With DFT-r2SCAN, we obtain for N on Te's site at the Te core of the 30° Shockley partial in CdTe (cadmium telluride) in F-43m (b = 1/6⟨112⟩, ξ ∥ ⟨110⟩, slip plane (111), lowest-energy core configuration found, one defect every 18.5 Å along the line) a distance between N and its closest neighboring atom at the core, charge +1 of 2.15 Å, a Löwdin Q(N), core site, charge state +1 of -1.54 e, a distance from the dislocation core center to the most stable site, q = +1 of 2.3 Å and an excess Voronoi volume, in the undecorated dislocation core, of the lowest-energy site for defect charge +1 of -1.4 %.
With DFT-r2SCAN, we obtain for interstitial N at the C core of the Lomer edge dislocation in SiC in F-43m (Burgers vector 1/2⟨110⟩, line along ⟨110⟩, glide plane (001), core structure: 5/7 ring, one defect per 12.3 Å of line) (remark: the crystal between the cell's cores is strongly sheared) a distance between N and its closest neighboring atom at the core, charge +1 of 1.73 Å, a Löwdin Q(N), core site, charge state +1 of -0.97 e, a distance from the dislocation core center to the most stable site, q = +1 of 4.2 Å and an excess Voronoi volume, in the undecorated dislocation core, of the lowest-energy site for defect charge +1 of 3.3 %.